Crystal  Symmetry  Case  Method  Result
Ti2PtCu  P4/mmm  -  r2SCAN  DOS near E_F (about ±0.4 eV) 1.079 states/eV per atom
Mg3Y3Pt2Cu  P31m  neutral Mg-on-Y antisite, 27-atom cell  HSE06  DOS near E_F (about ±0.4 eV) 0.544 states/eV per atom
ScTi3  P6_3/mmc  neutral Sc vacancy (VSc), 24-atom cell  PBEsol  DOS near E_F (about ±0.4 eV) 1.415 states/eV per atom
6H-barium ruthenate  -  Cl-on-O substitution (ClO) (site 1 of 2), 1 in 18  r2SCAN  DOS near E_F (about ±0.4 eV) 0.672 states/eV per atom
AgNi5Se8  I-4m2  neutral antisite Ag on the Ni sublattice (AgNi) (6-fold site), 28-atom cell  r2SCAN+rVV10  DOS near E_F (about ±0.4 eV) 0.634 states/eV per atom
SrMgRh2Ge2  P4mm  Ga substituting for Ge (site 1 of 2), 1 in 8  HSEsol  DOS near E_F (about ±0.4 eV) 0.307 states/eV per atom
Fe3Co7  P-6m2  Zn-on-Co substitution (ZnCo) (site 1 of 4), 14.3% Zn  WC  DOS near E_F (about ±0.4 eV) 1.267 states/eV per atom; spin polarisation near the Fermi level -8.46 %; net spin magnetisation per cell 14.02 Bohr magnetons; largest on-site spin moment 1.857 Bohr magnetons
V15Rh  Pm-3m  neutral C interstitial, 32-atom cell  r2SCAN  DOS near E_F (about ±0.4 eV) 1.195 states/eV per atom